Computed values

Calculations on monoclinic Na₃Sb₃O₆(AsO₄)₂ (P2₁/c) with r2SCAN yield a gap slope with pressure of 102 meV/GPa, a calculated gap slope with log volume of -9.37 eV, a calculated least direct gap slope with log volume of -10.5 eV and a hydrostatic bulk modulus of 92.2 GPa.
Calculations on α-LiNH₂ with r2SCAN yield a gap slope with pressure of 135 meV/GPa, a calculated gap slope with log volume of -3.85 eV, a calculated least direct gap slope with log volume of -4.21 eV and a hydrostatic bulk modulus of 28.5 GPa.
Calculations on orthorhombic BiSc₂SbO₈ (Cmmm) with r2SCAN yield a gap slope with pressure of 33.8 meV/GPa, a calculated gap slope with log volume of -5.91 eV, a calculated least direct gap slope with log volume of -5.91 eV and a hydrostatic bulk modulus of 175 GPa.
Calculations on K3TlCl6 (P21/c) with r²SCAN+rVV10 yield a gap slope with pressure of 97.4 meV/GPa, a calculated gap slope with log volume of -1.76 eV, a calculated least direct gap slope with log volume of -1.60 eV and a hydrostatic bulk modulus of 18.1 GPa.
Calculations on triclinic VWO₄ (P1̄) with r²SCAN+U yield a gap slope with pressure of -7.0 meV/GPa, a calculated gap slope with log volume of 1.53 eV, a log moment slope with log volume of 0.38 and a hydrostatic bulk modulus of 219 GPa.
Calculations on cubic Ca₃BiP (Pm3̄m) with r²SCAN+rVV10 yield a gap slope with pressure of 65.5 meV/GPa, a calculated gap slope with log volume of -2.69 eV, a calculated least direct gap slope with log volume of -2.69 eV and a hydrostatic bulk modulus of 41.0 GPa.
Calculations on Fe2HfSnO6 (P1) with r²SCAN+U yield a gap slope with pressure of 14.1 meV/GPa, a calculated gap slope with log volume of -2.62 eV, a calculated least direct gap slope with log volume of -3.44 eV, a log moment slope with log volume of 0.08 and a hydrostatic bulk modulus of 186 GPa.
With r²SCAN+rVV10, we obtain for BPN3H9 (P21/c) a gap slope with pressure of 161 meV/GPa, a calculated gap slope with log volume of -1.81 eV, a calculated least direct gap slope with log volume of -2.03 eV and a hydrostatic bulk modulus of 11.3 GPa.
Calculations on monoclinic Na₂Pb₃Br₈ (C2/m) with r²SCAN+rVV10 yield a gap slope with pressure of -38.0 meV/GPa, a calculated gap slope with log volume of 0.70 eV, a calculated least direct gap slope with log volume of 0.70 eV and a hydrostatic bulk modulus of 18.5 GPa.
With r²SCAN+rVV10, we obtain for Ba2SnTe2F2 (P-4m2) a gap slope with pressure of -48.7 meV/GPa, a calculated gap slope with log volume of 1.98 eV, a calculated least direct gap slope with log volume of 1.06 eV and a hydrostatic bulk modulus of 40.7 GPa.
Calculations on monoclinic SrBiGaS₄ (P2₁/m) with r²SCAN+rVV10 yield a gap slope with pressure of 0.8 meV/GPa, a calculated gap slope with log volume of -0.03 eV, a calculated least direct gap slope with log volume of 1.30 eV and a hydrostatic bulk modulus of 33.5 GPa.
With r²SCAN+U, we obtain for monoclinic NiMnO₂F₂ (P2/c) a gap slope with pressure of 12.4 meV/GPa, a calculated gap slope with log volume of -1.89 eV, a calculated least direct gap slope with log volume of -2.32 eV, a log moment slope with log volume of 0.24 and a hydrostatic bulk modulus of 153 GPa.
Calculations on monoclinic Na₃P₃O₆N₃H₃·H₂O (C2) with r2SCAN yield a gap slope with pressure of 93.9 meV/GPa, a calculated gap slope with log volume of -3.78 eV, a calculated least direct gap slope with log volume of -4.15 eV and a hydrostatic bulk modulus of 40.2 GPa.
Calculations on monoclinic Ba₂Zn₂AsPO (Cm) with r2SCAN yield a gap slope with pressure of -13.1 meV/GPa, a calculated gap slope with log volume of 0.76 eV, a calculated least direct gap slope with log volume of 0.25 eV and a hydrostatic bulk modulus of 57.6 GPa.
Calculations on orthorhombic MgGaCrS₄ (Imma) with r2SCAN yield a gap slope with pressure of -8.1 meV/GPa, a calculated gap slope with log volume of 0.69 eV, a calculated least direct gap slope with log volume of 0.61 eV, a log moment slope with log volume of 0.36 and a hydrostatic bulk modulus of 85.0 GPa.
With r²SCAN+rVV10, we obtain for monoclinic C₆H₁₈Cl₄N₂Pt (P2₁/c) a gap slope with pressure of -32.5 meV/GPa, a calculated gap slope with log volume of 0.41 eV, a calculated least direct gap slope with log volume of 0.20 eV and a hydrostatic bulk modulus of 12.5 GPa.